Calculated properties

compound  case  method  remark  result
reaction of 1,3-cyclohexadiene (chd*) to cyclo[CH₂CHCHCHCHCH]* + H* on CH₂CHCH₂-covered Ir(111) with 2.9 CH₂CHCH₂ per nm²  1.03 nm² cell, chd: 1,3-cyclohexadiene  RPBE//rev-vdW-DF2  the layer rearranges into a higher form than its reference, and a lower one may exist; the reactant is unbound in this method, so this means little  activation energy from the adsorbed reactant 0.78 eV
the reaction RuO(cymene)* → Ru(cymene)* + O* on Ru(10-11)  cymene: p-cymene  r²SCAN+rVV10//rev-vdW-DF2  the same calculation in rev-vdW-DF2 missed its lab check; an adsorbate's ring lies on the surface, and has nearly left its metal  activation energy from the adsorbed reactant 0.43 eV
CH₃CH₂I* decomposition to CH₃CHI* and H* on the (110) face of molybdenum carrying 2.3 acetylacetonate groups per square nanometer  1.75 nm² cell, acac: acetylacetonate  r²SCAN+rVV10//rev-vdW-DF2  the same calculation in rev-vdW-DF2 missed its lab check on clean surfaces' barriers; the layer has a lower arrangement that the search missed  activation energy from the adsorbed reactant 0.99 eV
reaction Si2H6* → 2 SiH3* on Rh(111) precovered with 1.3 hfac per nm²  1.57 nm² cell, hfac: hexafluoroacetylacetonate  optB88-vdW//rev-vdW-DF2  the same calculation in rev-vdW-DF2 missed its lab check on clean surfaces' barriers; it may split as it lands; the path may rise further; only an estimate, as no saddle converged; further bonds break past the saddle  activation energy from the adsorbed reactant 0.06 eV
reaction Zr(CH3)2Cp2* → Zr(CH2)(CH3)Cp2* + H* on Al-terminated D023-ZrAl3(110)  -  rev-vdW-DF2  this method missed its lab check; the barrier may be too low, as DFT didn't follow the whole path  activation energy from the adsorbed reactant 0.92 eV; transition-state energy relative to the gas-phase reactant 0.17 eV
CH₂C(CH)O* dissociation to CH₂C(C)O* + H* on the RuAl(110) surface exposing both Al and Ru  -  r²SCAN+rVV10//rev-vdW-DF2  the same calculation in rev-vdW-DF2 missed its lab check; the slab's lower magnetic state isn't used  activation energy from the adsorbed reactant 0.76 eV
the reaction Cu(dmap)2* → Cu(CH3N(CH3)CH2C(CH3)O)(dmap)* + H* on Al-terminated θ-CuAl2(001) precovered with 2.7 C2H5 per nm²  1.83 nm² cell, dmap: 1-dimethylamino-2-propoxide  RPBE//rev-vdW-DF2  the surface itself rearranges; an adsorbed state may be short-lived; further bonds break past the saddle  activation energy from the adsorbed reactant 1.45 eV
CH₂CH(CH₂)NH₂(ads) → CH₂CH(CH₂)NH(ads) + H(ads) on Al-terminated NiAl(100)  -  rev-vdW-DF2  this method missed its lab check  activation energy from the adsorbed reactant 1.23 eV
reaction CH3C(CH2)CH2* → tmm* + H* on Hf/N-terminated HfN(100)  tmm: trimethylenemethane  rev-vdW-DF2  this method missed its lab check  activation energy from the adsorbed reactant 1.32 eV